Calculated properties

formula  symmetry  functional  atomic volume [Å³/atom]
HfTi5Sb2  P-4m2, #115  r2SCAN  18.5